When the band of the O-H stretch of weakly hydrogen-bonded OH bonded to Si (the lower in wavenumber of 2 such; one mode per cell) at the reacting site before the step O-HfCl3* + glycol → O-HfCl2(OCH2CH2OH)* + HCl (earlier: HfCl4 binds at O-H and loses Cl as HCl) on α-cristobalite SiO2(101) with 4.9 single silanols per nm² (1.6 nm² cell) is calculated with rev-vdW-DF2 (remark: not checked against measurements), the IR intensity per cell with the field normal to the surface is 13 km/mol.